Computed values

## the first intermediate in the aqueous cleavage of the Sn-O bond of SnF3-OSn(OH)3 (a cluster model of SnO2) by H2O2 (keeping its O-O bond), 3 further explicit waters, etchant at 1 mol/L, a path on which the metal first binds the new group; at this point: with the bond whole and a new group other than water on the metal
B3LYP-D4/C-PCM results
interatomic distance r(Sn-O) for the bond to the departing group: 2.002 Å